one Be interstitial in porous carbon-doped oxide (SiCOH) with a methyl-to-Si ratio of 2/3, charge state 0, averaged over the lowest-energy site in each cell; r2SCAN meta-GGA (remark: this method missed its lab check; the glass is a bond-switching model); shortest interatomic distance from Be: 1.43 Å